In experiments on Nb2O5 (phase not stated), the density is 4.55 g/cm³ and the cohesive energy is 6.85 eV per atom (atomization enthalpy at 298 K, from measured heats, thermochemical cycle). With DFT (r2SCAN), we obtain for orthorhombic Nb2O5 (Imm2) (non-spin-polarized) a crystallographic density Dx of 4.25 g/cm3 and a cohesion energy of 6.67 eV/atom.

Calculations on CsBrO3 (R3m) with DFT (r2SCAN) yield a crystallographic density Dx of 4.30 g/cm3, an energy above the convex hull of competing phases of 135 meV/atom and a cohesion energy of 2.80 eV/atom.